DFT results

DFT (PBEsol) gives ordered Ga0.2Al0.8P (space group R3m, rhombohedral) (under biaxial strain of +2% in the (0001) plane) a hole eff. mass (directional harmonic avg.) of 0.311 mₑ, an energy difference ΔE with respect to the unstrained lattice of 9.177 meV/atom and a ⟨σ_∥⟩ (tension positive) of 3.559 GPa.
DFT (PBEsol) predicts that InAlSb2 (space group R3m) (-3% uniaxial strain along [0001]) has a hole eff. mass (directional harmonic avg.) of 0.270 mₑ.